Formula  Symmetry  Case  Theory  Remark  Result
RbNaAl2Si2  P4mm  -  PET-OMat-S (machine-learned potential)  -  polycrystalline shear modulus in the Voigt-Reuss-Hill approximation 10.28 GPa; isotropic Young's modulus in the Voigt–Reuss–Hill (VRH) scheme 24.98 GPa; C11 59.09 GPa; C12 16.56 GPa; C13 5.16 GPa; C33 9.65 GPa
MgPb4Te3SSe  Cm, no. 8  -  r²SCAN  -  heat of formation -0.7 eV atom⁻¹
K2TeS3  Cc, no. 9  -  GGA-PBEsol  -  static relative permittivity 8
Sn2Ge7Si3  P3m1  +4.5% shear strain between [1-100] and [11-20]  SG4  -  wavenumber of the lowest-lying optical phonon at the Brillouin zone centre (negative if imaginary) 32.31 cm⁻¹
ZrTeS4  C2/m, no. 12  -  r2SCAN+D3(BJ)  -  m_h* (harmonic average over directions) 0.264 mₑ
Y2AsN  P4/mmm, no. 123  at a pressure of 2.5 GPa  WC  without LO-TO splitting  highest Γ-point phonon frequency 304 cm⁻¹
Ruddlesden-Popper Ba2SnO4  -  +1.6% (001) biaxial strain  HSE  -  calculated direct band gap 4.609 eV
Sr4Mn4Sn3Ge  I4mm, no. 107  -  HSE  not the ground state  calculated band-gap energy 0.0 eV
V2W  P-3m1  -  LDA  -  density of states within about 0.4 eV of the Fermi energy 1.187 states/eV per atom
MgCd3Se2Te2  Amm2, no. 38  -  HLE16  -  m_h* (harmonic average over directions) 0.453 mₑ
CsCuSe  Cmcm, no. 63  -  DD-PBE0  -  calculated direct band gap 3.455 eV
Ba2YAsO6  Fm-3m, no. 225  lattice fixed to that of Ba2ScAsO6  r²SCAN  -  ⟨d_NN⟩ 2.065 angstrom; average distance from the Y site to its 6 nearest neighbors 2.178 angstrom
Cu2VS4  P-42m, no. 111  +1.6% (001) biaxial strain  optB88-vdW  -  density of states within about 0.2 eV of the Fermi energy 0.802 states/eV per atom; ΔE vs. the undeformed cell 3.256 meV/atom; mean in-plane stress (negative in compression) 1.433 GPa
Ti2Sn3S10  P-3m1  on the lattice of Hf2Sn3S10  r2SCAN+D3(BJ)  without LO-TO splitting  highest Γ-point phonon frequency 364 cm⁻¹
LaYO3  P2_1/m, no. 11  -  r2SCAN+D3(BJ)  -  cell volume per atom 19 Å^3/atom
MnRu2Bi  Fm-3m, no. 225  -  LDA  without LO-TO splitting  highest Γ-point phonon frequency 203 cm⁻¹